DFT results

Crystal, Case, Functional, Remark, C_Q(¹⁷O) [MHz], Electric-field-gradient (EFG) asymmetry η
low-density a-InGaZnO4 (ρ = 5.24 g/cm³), "O atom (bonded to 1 In and 2 Ga; 2.62 Å from the defect) at an O vacancy holding one H (charge -1; as H on metal; the missing O was bonded to 1 In, 1 Ga and 1 Zn; nearest metals Ga at 1.8 Å, Zn at 2.1 Å, In at 2.3 Å, Zn at 2.9 Å and Zn at 3.2 Å)", r2SCAN meta-GGA, "such values missed their lab check; a learned potential made the glass; it may ionize in a larger cell; metals trap two of the electrons, and in HSE06 such forms are almost never as stable as charge +1", 5.83, 0.43